When rhombohedral MgSiO3 (R3c) is calculated with r2SCAN+rVV10, the elastic stiffness constant C13 is 123.1 GPa, the elastic stiffness constant C33 is 413.1 GPa, the elastic stiffness constant C44 is 148.8 GPa, the polycrystalline Poisson's ratio ν (Hill average) is 0.237, the vL (polycrystal) is 10.70 km/s and the vt (polycrystal) is 6.283 km/s. When MgSiO3 (enstatite, Pbca) is measured, the Poisson's ratio is 0.22. When MgSiO3 (perovskite, Pnma) is measured, the longitudinal speed of sound is 11.04 km/s (298 K, Brillouin scattering) and the transverse speed of sound is 6.58 km/s (298 K).

We ran PBEsol on monoclinic indium gallium aluminum oxide InGa2AlO6 (Cm) (+2% uniaxial strain parallel to [010]) and found that its E_strained − E_unstrained is 3.312 meV per atom and its uniaxial tensile stress (negative in compression) is 4.738 GPa.

When monoclinic tin zinc sulfide SnZnS2 (Pm) is calculated with HSE03 (remark: doubtful: the step to a band edge, which was taken from another method's bands, may not hold here), the computed E_gap is 0.21 eV.

When rhombohedral Rb2SeCl3I3 (R3m) is calculated with HSE06, the computed E_gap is 2.17 eV.